Calculated properties

crystal, space group, method, mixing enthalpy with respect to C2/m PbSi3 and C2/m PbGe3 [meV/atom]
PbSi2Ge, Cm, HSE06, 11.05